Computed values

According to r2SCAN, Ni_Cu in cubic Cu3 Fe4 O12 Tm1 (space group #204) (on 1 of 6 sublattice sites) has a density of states within about 0.4 eV of the Fermi level of 0.444 states/eV per atom, a spin polarisation near the Fermi level of -34.25 %, a net spin moment of the cell of 28.86 μB and a largest spin moment on one atom of 3.131 μB. According to HSE06, a neutral Fe-on-Co antisite in Fe4CoAl2 (space group R-3m) (28-atom cell) has a density of states within about 0.4 eV of the Fermi level of 0.360 states/eV per atom, a spin polarisation near the Fermi level of -30.50 %, a net spin moment of the cell of 47.73 μB and a largest spin moment on one atom of 2.937 μB. At the r2SCAN level, a neutral Mo vacancy (3-fold site) in Zr2Mo2C3 (space group R3m) (28-atom cell) shows a density of states within about 0.4 eV of the Fermi level of 0.479 states/eV per atom. At the LDA level, tetragonal Bi1 La3 Sn4 (space group #140) shows a density of states within about 0.4 eV of the Fermi level of 0.545 states/eV per atom.